Simulation summary

KRuTeO$_6$ (#149); r²SCAN (remark: not the ground state); maximum local spin moment: 1.740 μ_B
MoMnGaN (#164); HSE12; maximum local spin moment: 3.231 μ_B
In2CuMnS4 (I-42m), Zn substituting for In, 1 in 8; HSE06; maximum local spin moment: 4.425 μ_B
NbVN$_2$ (#44), (1 0 0) face, 7.1 Å thick film; GGA-PBEsol (remark: doubtful); maximum local spin moment: 1.158 μ_B